Computed values

| crystal | symmetry | functional | average volume per atom [Å³/atom] |
|---|---|---|---|
| LiCuRuBr6 | R3 | DFT-LDA | 22.2 |